When Pb8RhSn7Te16 [P1] is calculated with r2SCAN+rVV10, the formation energy from the elements is -0.33 eV per atom.
We ran r2SCAN on Ba3Tc2O8 [R-3m] and found that its shear modulus is 27 GPa and its Young's modulus is 71 GPa.
When Y8NiAl7O24 [P-1] is calculated with r2SCAN0, the volume is 10.1 Å3/atom.
We ran HSE06 on Pb2MgO5 [Cmcm] and found that its HSE06 conduction-band complexity factor is 1, its me* (HSE06, lightest direction) is 0.22 m_e, its largest principal electron effective mass (HSE06) is 0.26 m_e, its minimum same-k energy spacing from the lowest conduction band to the next near the conduction band minimum in HSE06 is 2.04 eV, its assured n-type complexity factor calculated with the HSE06 hybrid functional is 1 and its assured electron density-of-states effective mass (HSE06) is 0.23 m_e.
We ran r2SCAN on a (012)-oriented surface of Ni3PdSi4 [P2_1/m] (remark: on (012), nearest to Si) and found that its r2SCAN H2O* dissociation barrier is 0.39 eV and its r2SCAN saddle-point energy for H2O dissociation is -0.158 eV.
When chalcostibite CuSbS2 is calculated with r2SCAN+D4, the area-normalized exfoliation energy is 42.8 meV Å⁻².
When a (11-20)-oriented surface of Ru3Al2Ge [P-3m1] is calculated with r2SCAN, the workfunction is 4.71 eV.
We ran r2SCAN+rVV10 on the (001) surface of SrAl(HAsO4)(AsO4)·2H2O [P21] and found that its γ_surf is 0.62 J m-2.
When CaMgP2Se6 [R3] is calculated with HSE06+D3, the magnetic moment is 0.00 μB/atom.
When CaPb15Tm8Sb8O48 [P1] is calculated with r2SCANh, the formation energy from the elements is -2.14 eV per atom.
We ran r2SCAN+rVV10 on a (141)-oriented surface of AgBi3 [Imm2] and found that its γ_surf is 0.48 J m-2.
When WFe15P64 [P1] is calculated with r2SCANh, the formation energy from the elements is -0.24 eV per atom.
We ran r2SCAN+rVV10 on Y3Te2Se [C2/m] and found that its calculated density is 6.10 g cm⁻³, its energy relative to competing phases is 44 meV per atom, its cohesion energy is 5.15 eV per atom and its total density of states (TDOS) at EF is 0.38 per eV per atom.
When a neutral Fe vacancy in Fe4Ni5 [I4/mmm] (Fe-rich) is calculated with r2SCAN, the ΔEf is 1.54 eV.
We ran r2SCAN+U on Mg2GeO4 [P4_122] and found that its magnetic moment is 0.00 μB/atom.
We ran r2SCAN on a (101)-oriented surface of HfFeAl [Cmcm] and found that its workfunction is 4.12 eV.
We ran r2SCAN on Ca2NiN2 [I4/mmm] and found that its largest atom-resolved magnetic moment is 1.09 μ_B, its magnetic polarization J is 0.00 T and its min(E_non-FM) − EFM is -61 meV per magnetic atom.
We ran r2SCAN on N in an interstitial position in Ca2GdO3 [P-3m1] (remark: with one O atom pushed out of its site) and found that its ΔV on adding one N atom is 21.8 Å^3.
When Ga2TeS2 [Cc] is calculated with r2SCAN+rVV10, the shear modulus is 22 GPa and the Young's modulus is 56 GPa.
We ran PBEsol on a (130)-oriented surface of Hf4AlC2 [Cmcm] and found that its γ_surf is 2.04 J m-2.
When La2CoMn6Rh7O24 [R-3] is calculated with HSE06, the volume is 10.3 Å3/atom.
We ran r2SCAN on Nb4VNi4P4 [I4/m] and found that its calculated Eg is 0.00 eV.
We ran r2SCAN+U on CeCrF6 [Fm-3m] (remark: the magnetic order is undecided) and found that its largest atom-resolved magnetic moment is 2.41 μ_B, its magnetic polarization J is 0.00 T and its min(E_non-FM) − EFM is -1 meV per magnetic atom.
When ScGa [Cmcm] (no spin) is calculated with r2SCAN+rVV10, the calculated density is 4.83 g cm⁻³, the cohesion energy is 4.31 eV per atom and the total density of states (TDOS) at EF is 0.808 per eV per atom.